Computed values

* Ta2Mo3 (space group R-3m): optB86b-vdW density of states within about 0.4 eV of the Fermi level 0.513 states/eV per atom
* AuCa (space group Cmcm, #63): PBEsol density of states within about 0.4 eV of the Fermi level 0.508 states/eV per atom